DFT results

## clean (100)-oriented TiN surface, reaction [C7H6O]* + Ru(tmm)(CO)3 → [C7H6O]Ru(tmm)(CO)2* + CO (Ru(tmm)(CO)3 = tricarbonyl(trimethylenemethane)ruthenium) at a full inhibitor layer of benzaldehyde (bound by benzaldehyde → benzaldehyde*; 2.2 per nm²), less one molecule per cell,, 10 Pa gas pressure, 1.78 nm² cell
transition-state theory on r2SCAN+rVV10 results
remark: not checked against measurements; from a constrained structure, not a true saddle; with estimated vibrations
Arrhenius activation energy E_a with the adsorbed state as initial state, T = 250 °C: 1.55 eV
log10 of the attempt frequency for reaction from the adsorbed state in s⁻¹ at 250 °C: 13.1
log10 of the rate constant from the adsorbed state in s⁻¹ at 250 °C: -1.8
log10 of the reactive sticking probability at 250 °C: -11.1